Simulation summary

Calculations on La3GaO in Pm-3m with r2SCAN yield a cell length a of 5.009 Å.
With r2SCAN, we obtain for a Pt_Fe center in FeMnCaSi2 in I-4m2 (1 of 5 replaced) a cell length a of 3.899 Å, a c of 10.52 Å, a doped-site bond distance d_avg, averaged over the 4 nearest neighbours of 2.432 Å and a relative change in volume per atom of 1.278 %.
Calculations on Sn substituting for Co in MnCo2Ge in Fm-3m (1 in 16) with r2SCAN yield a cell length a of 5.795 Å, a doped-site bond distance d_avg, averaged over the 8 nearest neighbours of 2.693 Å and a relative change in volume per atom of 5.907 %.
Calculations on a Ru_Ti center in perovskite TiYO3 in Pnma (1 of 8 replaced) with r2SCAN yield a cell length a of 5.704 Å, a b of 7.607 Å, a c of 5.287 Å, a doped-site bond distance d_avg, averaged over the 6 nearest neighbours of 2.114 Å and a relative change in volume per atom of -0.292 %.